Calculated properties

Within optB86b-vdW on r2SCAN geometries, Cr on the Ni site in Ni3Si [Pm-3m] (element-rich limits at μ_i = μ_i(pure element) or where a vacancy formation energy reaches zero, other compounds neglected) (remark: not checked against measurements) is found to have a solution energy of Cr under Ni-rich conditions, relative to bulk Cr of 0.94 eV and a solution energy of Cr under Si-rich conditions, relative to bulk Cr of 0.34 eV.

Within CCSD(T)//ωB97X-D3(BJ), the gas-phase abstraction reaction of GeCl2 with SiCl3 to give GeCl and SiCl4 (remark: the same calculation in ωB97M-V missed its lab check on activation energies; its basis overbinds saddles with such heavy atoms, so the barrier is probably too low) is found to have an activation enthalpy at 298 K relative to the separated reactants on the doublet surface of -25.4 kJ/mol.

Within HISS, the Al-vacancy pair (Al_Ga–V_Zn) in ZnGaInO4 [P2/m] (ordered cations, spin moment of 1 μB in the +1 charge state and 0 μB in the 0 charge state) (remark: one charge is never the lowest (negative U)) is found to have a generalised configuration coordinate offset ΔQ between the +1 and 0 charge states of 3.28 amu^½ Å and a maximum atomic displacement between charge states +1 and 0 of 0.26 Å.

Within r2SCAN+rVV10//rev-vdW-DF2, CH2CN(ads) → CHCN(ads) + H(ads) on CoSi2(110) with mixed Co/Si termination (remark: the same calculation in rev-vdW-DF2 missed its lab check) is found to have an activation barrier relative to the adsorbed reactant of 0.48 eV.

Within r2SCAN on r2SCAN+rVV10 geometries, the adsorbed product of the step O-H* + ZrCp(NMe2)3 → O-Zr(C5H5)(NMe2)2* + HNMe2 on hydroxyl-covered α-Al2O3(0001) bearing 5.1 bridging and 5.1 terminal OH per nm² (surface coverage 0.73 nm⁻²) (remark: the product may have lower forms) is found to have a vacuum-level shift upon adsorption (vs. the adsorbate-free surface) of -1.35 eV.

Within r2SCAN molecular dynamics, one impact of a neutral 25 eV Ar atom on SiO2(101) (α-cristobalite) with single silanols at 4.9 nm⁻² (incident along the normal, aimed at a point 0.1 Å from the highest Si atom, on a line that passes 0.87 Å from O at the top and 1.68 Å from H 0.1 Å above the top, slab at 0 K) (remark: not checked against measurements; one trajectory, not a mean) is found to have an angle of reflection θ_r of Ar relative to the normal of 55 ° and a deflection angle of the reflected Ar from its incoming direction of 125 °.

Within r2SCAN+rVV10 on r2SCAN geometries, an added Mn atom in a-InGaZnO4 (most stable site in each amorphous cell, cell-averaged) (remark: not checked against measurements; a learned potential made the glass) is found to have a transition level ε(4+/3+) measured from the VBM of 0.36 eV.

Within DD-PBE0 on HSE06 geometries, the O-vacancy pair (O_N–V_B) in cubic BN (q = 0, S = 1, approx. C3v) (remark: such values missed their lab check; not corrected for spin contamination) is found to have an electron spin dipole-dipole part of the fine-structure parameter D of 3818 MHz and a magnitude of the zero-field splitting parameter E (spin-spin contribution only) of 0.00 MHz.

Within r2SCAN meta-GGA, VC [Fm-3m] (under uniaxial tension along [111], all other stress components relaxed) (remark: not checked against measurements; run without spin, though a magnetic state lies lower at the highest stress; approximate; only a few wavevectors were tested) is found to have a critical true stress σ_c (phonon instability occurs first) of 44.4 GPa and a tensile engineering strain at first instability of 9.6 %.

a regular Si atom (as a self-trapping site) near the interface of HfO2/SiO2 on Si(001) (model 2) (0.5 Å into the amorphous HfO2 from interface 2, the first interface of SiO2 with HfO2, at a site bonded to 4 O, Fermi level at the VBM of Si) was studied in r2SCAN meta-GGA (remark: one site in one model; not checked against measurements), where its charge-state 0 formation energy measured from the as-built neutral site equals 0.00 eV.

Within RPBE//rev-vdW-DF2, the reaction Cu(hfac)(vtms)* → Cu(hfac)* + vtms* on Al-terminated θ-CuAl2(001) precovered with 1.6 CH3CH(CH2)CH3 per nm² (1.83 nm² cell, hfac: hexafluoroacetylacetonate, vtms: vinyltrimethylsilane, SiC5H12) (remark: the layer has a lower arrangement that the search missed; the barrier may be too high, as the path starts above the reactants' lowest state; the saddle has no imaginary mode on a rigid slab; the layer rearranges into a lower form than its reference; the clean surface's value is doubtful) is found to have a change in transition-state energy from the clean surface, with both energies relative to the gas of 0.20 eV.

In on Hf's site next to interstitial Li in monoclinic HfO2 [P21/c] (charge -1, spin 1/2, about C1 symmetry, nucleus: Hf with 7 O at 2.07 to 2.24 Å and 1 Li at 2.53 Å, with the most spin) was studied in HSE06 hybrid DFT (remark: hardly checked against measurements for such a metal; this charge is never the stable one; the orbital term is left out, and may be large; the isotropic part lacks core polarization), where its A_iso(¹⁷⁷Hf) equals -28.2 MHz and its ¹⁷⁷Hf dipolar HFC A_dip (A∥ = A_iso + 2A_dip) equals 7.84 MHz.